DFT results

| formula | space group | case | theory | remark | result |
|---|---|---|---|---|---|
| PtCu3 | P63/mmc | (0001) surface, 10.6 Å film | DFT (r2SCAN) | - | WF 5.14 eV |
| Mg5Zn | R32 | neutral Zn vacancy, 48-atom cell, Zn-rich | OFR2 | doubtful: it includes the strain energy of another functional's geometry | energy of formation 0.85 eV |